Simulation summary

FrCs4HBr4 (#87), +1.5% strain applied along the [100] axis by DFT-PBEsol → calculated smallest direct gap 3.231 eV
RbLiO (F-43m) by DD-PBE0 → calculated smallest direct gap 4.568 eV, median energy of optical transitions 9.216 eV
MgSc3Co2 (#123) by HISS → N(E) within ~0.4 eV of EF 0.338 states/eV per atom, spin polarization near the Fermi level 57.08 %, maximum site-projected spin moment 1.652 Bohr magnetons
CdHfO3 (#148) by DFT-r2SCAN → heat of formation -2.76 eV/atom